thallium scandium sulfide (TlScS2) (P63/mmc) was studied in r2SCAN meta-GGA, where its vertical energy gap from the conduction band edge to the next band up equals 0.19 eV, its smallest energy separation to the next band among states near the valence band maximum equals 0.83 eV, its mh* along the lightest direction equals 0.18 mₑ, its highest hole effective mass in any crystal direction equals 0.81 mₑ, its energy separation between the VBM and the opposite-spin valence band edge equals 0.00 eV and its splitting between the top two valence bands at the VBM equals 0.93 eV.